Computed values

Within r2SCAN, BiCdS2Br [C2/m, no. 12] is found to have a C11 of 58.5 GPa, a C12 of 27.6 GPa, a C13 of 23.7 GPa, a C22 of 85.7 GPa, a C23 of 28.5 GPa and a C33 of 54.6 GPa.
Within r2SCAN, the gadolinium bismuth oxide Gd3BiO7 [P-1, no. 2] is found to have a C11 of 253 GPa, a C12 of 103 GPa, a C13 of 101 GPa, a C22 of 236 GPa, a C23 of 94.2 GPa and a C33 of 239 GPa.
Within r2SCAN, Pd5BiSb [P4/mmm] (remark: elastically unstable) is found to have a C11 of 158 GPa, a C12 of 113 GPa, a C13 of 129 GPa, a C33 of 156 GPa, a C44 of 39.8 GPa and a C66 of -8.7 GPa.
K2B4O5(OH)4·H2O [P-1] was studied in r2SCAN, where its C24 equals 2.2 GPa, its C25 equals -2.3 GPa, its C26 equals 3.3 GPa, its C34 equals 0.6 GPa, its C35 equals -1.0 GPa and its C36 equals -0.9 GPa.
Within r2SCAN, intermetallic LaNi4In [Cmmm, no. 65] is found to have a C44 of 27.9 GPa, a C55 of 95.2 GPa and a C66 of 46.6 GPa.
La6Ir2Se3S [C2/m] was studied in r2SCAN+rVV10, where its C46 equals -0.6 GPa.
Mg3Ag4Ga [I4/mmm] was studied in r2SCAN, where its C11 equals 137 GPa, its C12 equals 25.6 GPa, its C13 equals 69.1 GPa, its C33 equals 91.3 GPa, its C44 equals 53.9 GPa and its C66 equals 13.3 GPa.
Nb3TeI7 [P63mc] was studied in r2SCAN+rVV10, where its C11 equals 88.9 GPa, its C12 equals 23.0 GPa, its C13 equals 7.1 GPa, its C33 equals 34.0 GPa and its C44 equals 8.2 GPa.
Within r2SCAN, the yttrium zinc silicide Y2Zn5Si [Cmcm, no. 63] is found to have a C11 of 173 GPa, a C12 of 42.1 GPa, a C13 of 52.8 GPa, a C22 of 185 GPa, a C23 of 37.0 GPa and a C33 of 186 GPa.
Within r2SCAN, CaAl2GeO6 [R-3, no. 148] is found to have a C15 of 13.1 GPa.
Within r2SCAN, Y2HfTaN4 [P2/m] is found to have a C44 of 180 GPa, a C55 of 181 GPa, a C66 of 158 GPa, a C15 of -28.2 GPa, a C25 of 30.4 GPa and a C35 of 0.0 GPa.
Within r2SCAN+rVV10, the barium thulium indium selenide Ba2TmInSe5 [Cmc21, no. 36] is found to have a C44 of 20.7 GPa, a C55 of 34.1 GPa and a C66 of 26.2 GPa.
LiFeMoO4Cl [P21/m, no. 11] was studied in r2SCAN+U, where its C46 equals 3.1 GPa.
BaZn2SbAs [P4/nmm, no. 129] was studied in r2SCAN, where its C11 equals 83.4 GPa, its C12 equals 57.7 GPa, its C13 equals 27.8 GPa, its C33 equals 93.1 GPa, its C44 equals 32.8 GPa and its C66 equals 16.1 GPa.
Within r2SCAN, MgZn3(CO3)4 [R-3, no. 148] is found to have a C15 of 2.3 GPa.
Within r2SCAN+U, V4O7F5 [P1, no. 1] is found to have a C11 of 75.0 GPa, a C12 of 8.1 GPa, a C13 of -15.4 GPa, a C22 of 118 GPa, a C23 of 23.5 GPa and a C33 of 73.5 GPa.
intermetallic Rh3Zn2Sn [P4/mmm, no. 123] was studied in r2SCAN, where its C11 equals 266 GPa, its C12 equals 158 GPa, its C13 equals 138 GPa, its C33 equals 288 GPa, its C44 equals 88.9 GPa and its C66 equals 97.6 GPa.
Within r2SCAN+rVV10, Bi2SbSe4 [C2/m, no. 12] is found to have a C11 of 54.2 GPa, a C12 of 32.4 GPa, a C13 of 35.8 GPa, a C22 of 65.0 GPa, a C23 of 31.0 GPa and a C33 of 53.6 GPa.
Within r2SCAN+U, the gallium vanadium oxide GaV2O5 [P-1, no. 2] is found to have a C45 of -1.3 GPa, a C46 of -0.1 GPa and a C56 of 16.2 GPa.
Within r2SCAN+U, the manganese gallium fluoride MnGa2F6 [C2/c, no. 15] (remark: elastically unstable) is found to have a C46 of 9.3 GPa.
Within r2SCAN, Na5Y4Si4O16F [I-4] is found to have a C16 of -6.9 GPa.
Within r2SCAN, intermetallic Hf3ZrPt4 [Pm, no. 6] is found to have a C44 of 81.6 GPa, a C55 of 38.1 GPa, a C66 of 88.7 GPa, a C15 of -1.4 GPa, a C25 of 0.8 GPa and a C35 of 2.5 GPa.
Within r2SCAN, intermetallic YMg2In3 [Cmmm, no. 65] is found to have a C44 of 42.1 GPa, a C55 of 43.3 GPa and a C66 of 42.1 GPa.
Within r2SCAN, Y5CS4 [I4/mmm, no. 139] is found to have a C11 of 186 GPa, a C12 of 83.2 GPa, a C13 of 38.2 GPa, a C33 of 193 GPa, a C44 of 44.8 GPa and a C66 of 109 GPa.